Simulation summary

rev-vdW-DF2 gives solid Fe(C8H14NO)2 (C8H14NO has SMILES CC([O-])=CC(C)=NC(C)C) (molecular crystal, space group Iba2, 4 formula units per primitive cell) (remark: this method missed its lab check on differences between like compounds; this functional's sublimation energies depend on the pseudopotentials) an enthalpy of sublimation at 298 K of 133.5 kJ mol⁻¹.